[DFT-r2SCAN] Ir6VW (P-6m2): unscreened plasma energy of free electrons = 4.82 eV, least unscreened plasma energy over polarisations = 4.50 eV, sunlight absorbed by an opaque piece = 38 %, daylight through a 10 nm film = 9 %, width of hyperbolic range = 0.00 eV, mean interband ε2 from 800 to 2500 nm = 37
[DFT-r2SCAN] BaCd2Ge2Li2 (R-3m): absorption of a small sphere in water (400 to 700 nm) = 14 μm²/μm³, absorption of a small sphere in water (700 to 1350 nm) = 4.8 μm²/μm³